Calculations on tin substituted for nickel at the (110) twin boundary in MnP-structured NiSi (1.47 solute atoms per nm²) with r2SCAN meta-GGA (remark: not checked against measurements) yield a ΔE_seg, most stable site, referenced to the like site in bulk NiSi (negative for binding) of -0.80 eV.